Simulation summary

transition-state theory on ωB97M-V//r²SCAN+rVV10 gives the reaction N-H* + BCl3 → N-BCl2* + HCl on amorphous Si2N2O (1.7 NH2/nm², 3.4 OH/nm², 3.4 NH/nm²) (10 Pa gas pressure, 1.18 nm² cell) (remark: r2SCAN+rVV10 missed its lab check on sticking probabilities; includes a surface proton's move; its edge-sharing tetrahedra may be unusually reactive; one patch of a glass that a learned potential made; the adsorbed by-product has given its proton to another atom; the slab has a lower form; with estimated vibrations) a log10 of the net rate per site in s⁻¹ at 150 °C, for this reaction in the absence of competing ones of 4.2, a log10 of the net rate per site in s⁻¹ at 250 °C, for this reaction in the absence of competing ones of 4.3, a log10 of the net rate per site in s⁻¹ at 350 °C, for this reaction in the absence of competing ones of 4.3 and a log10 of the net rate per site in s⁻¹ at 450 °C, for this reaction in the absence of competing ones of 4.1.
transition-state theory on HSE06-D3(BJ)//r²SCAN+rVV10 gives the reaction [C4H10O2Si]H* + Hf(NMe2)4 → [C4H10O2Si]Hf(NMe2)3* + HNMe2 (Hf(NMe2)4 = tetrakis(dimethylamido)hafnium) at a full inhibitor layer of butyltrihydroxysilane (bound by Si(nBu)(OH)3 + H* → SiC4H11O2* + H2O; 2.8 per nm²) on a-SiO2 slab with 4.1 surface OH per nm² (10 Pa gas pressure, 1.45 nm² cell) (remark: not checked against measurements; an upper limit; one patch of a glass that a learned potential made; the slab has a lower form; with estimated vibrations) a log10 of the net rate per site in s⁻¹ at 150 °C, for this reaction in the absence of competing ones of 4.1, a log10 of the net rate per site in s⁻¹ at 250 °C, for this reaction in the absence of competing ones of 4.1 and a log10 of the net rate per site in s⁻¹ at 350 °C, for this reaction in the absence of competing ones of 4.0.
transition-state theory on rev-vdW-DF2//r²SCAN+rVV10 gives the reaction Hf(NMe2)4 → Hf(NMe2)3* + NMe2* (Hf(NMe2)4 = tetrakis(dimethylamido)hafnium) at a full inhibitor layer of benzenethiol (bound by PhSH → C6H5* + S* + ½ H2; 1.9 per nm²) on bare Ru(0001) surface (10 Pa gas pressure, 1.57 nm² cell) (remark: not checked against measurements; an unconfirmed saddle; the inhibitors move aside, over an unknown barrier; the product can fall back, so it assumes a further step that takes 1 s; with estimated vibrations) a log10 of the net rate per site in s⁻¹ at 150 °C, for this reaction in the absence of competing ones of -25.5, a log10 of the net rate per site in s⁻¹ at 250 °C, for this reaction in the absence of competing ones of -22.6 and a log10 of the net rate per site in s⁻¹ at 350 °C, for this reaction in the absence of competing ones of -22.1.
transition-state theory on ωB97M-V//r²SCAN+rVV10 gives the reaction [C6H6N]* + HfCp2Cl2 → Cl* + [C6H6N]Hf(C5H5)2Cl (HfCp2Cl2 = dichlorobis(cyclopentadienyl)hafnium) at a full inhibitor layer of aniline (bound by aniline + OH* → C6H6N* + H2O; 4.2 per nm²), less one molecule per cell, on a-HfO2 slab with 6.7 surface OH per nm² (10 Pa gas pressure, 1.19 nm² cell) (remark: not checked against measurements; from a constrained structure, not a true saddle; one patch of a glass that a learned potential made; with estimated vibrations) a log10 of the net rate per site in s⁻¹ at 150 °C, for this reaction in the absence of competing ones of -11.7, a log10 of the net rate per site in s⁻¹ at 250 °C, for this reaction in the absence of competing ones of -9.6 and a log10 of the net rate per site in s⁻¹ at 350 °C, for this reaction in the absence of competing ones of -8.1.
transition-state theory on rev-vdW-DF2//r²SCAN+rVV10 predicts that the reaction [C4H9O3P]H* + Hf(NMe2)4 → [C4H9O3P]Hf(NMe2)3* + HNMe2 (Hf(NMe2)4 = tetrakis(dimethylamido)hafnium) at a full inhibitor layer of butylphosphonic acid (bound by BuPO3H2 + OH* → PC4H10O3* + H2O; 5.6 per nm²), less one molecule per cell, on Cu2O(100) with 5.6 bridging OH per nm² (a model of copper's native oxide) (1.43 nm² cell, gas at 10 Pa) (remark: not checked against measurements; a higher saddle may lie on the way; a surface atom is drawn up, over an unknown barrier; from a constrained structure, not a true saddle; includes a rearrangement of the surface; its electronic state is in doubt; other bonds change too; the reference layer relaxed to a lower form; the top may be a constrained point on the way into the layer; with estimated vibrations) has a log10 of the net rate per site in s⁻¹ at 150 °C, for this reaction in the absence of competing ones of -28.5, a log10 of the net rate per site in s⁻¹ at 250 °C, for this reaction in the absence of competing ones of -24.1 and a log10 of the net rate per site in s⁻¹ at 350 °C, for this reaction in the absence of competing ones of -21.1.
transition-state theory on HSE06-D3(BJ)//r²SCAN+rVV10 predicts that the reaction MoO2Br2 → MoO2Br* + Br* on a-Ta2O5 slab with 4.7 surface OH per nm² (10 Pa gas pressure, 1.27 nm² cell) (remark: r2SCAN+rVV10 missed its lab check on sticking probabilities; a higher saddle may lie on the way; includes a surface proton's move; one patch of a glass that a learned potential made; other bonds change too; the product can fall back, so it assumes a further step that takes 1 s; the saddle may be that of another motion; the slab has a lower form; with estimated vibrations) has a log10 of the net rate per site in s⁻¹ at 150 °C, for this reaction in the absence of competing ones of 4.2, a log10 of the net rate per site in s⁻¹ at 250 °C, for this reaction in the absence of competing ones of 4.0, a log10 of the net rate per site in s⁻¹ at 350 °C, for this reaction in the absence of competing ones of 2.9 and a log10 of the net rate per site in s⁻¹ at 450 °C, for this reaction in the absence of competing ones of 0.6.
transition-state theory on ωB97M-V//r²SCAN+rVV10 predicts that the reaction [C5H7O2]* + Mo(CO)6 → [C5H7O2]Mo(CO)5* + CO at a full inhibitor layer of acetylacetone (enol) (bound by Hacac + NH2* → C5H7O2* + NH3; 3.4 per nm²) on amorphous Si3N4 with 4.3 NH2 and 4.3 NH per nm² (1.16 nm² cell, gas at 10 Pa) (remark: not checked against measurements; its edge-sharing tetrahedra may be unusually reactive; one patch of a glass that a learned potential made; the slab has a lower form; with estimated vibrations) has a log10 of the net rate per site in s⁻¹ at 150 °C, for this reaction in the absence of competing ones of -8.0, a log10 of the net rate per site in s⁻¹ at 250 °C, for this reaction in the absence of competing ones of -6.4 and a log10 of the net rate per site in s⁻¹ at 350 °C, for this reaction in the absence of competing ones of -5.2.
transition-state theory on r²SCAN+rVV10 gives the reaction Hf(NMe2)4 → Hf(NMe2)3* + NMe2* (Hf(NMe2)4 = tetrakis(dimethylamido)hafnium) at a full inhibitor layer of butanethiol (bound by BuSH → C4H9S* + ½ H2; 5.4 per nm²) on bare Pt(111) (1.67 nm² cell, gas at 10 Pa) (remark: not checked against measurements; a surface atom is drawn up, over an unknown barrier; from a constrained structure, not a true saddle; the final products' energy is unknown; with estimated vibrations) a log10 of the net rate per site in s⁻¹ at 150 °C, for this reaction in the absence of competing ones of -43.6, a log10 of the net rate per site in s⁻¹ at 250 °C, for this reaction in the absence of competing ones of -36.7 and a log10 of the net rate per site in s⁻¹ at 350 °C, for this reaction in the absence of competing ones of -31.9.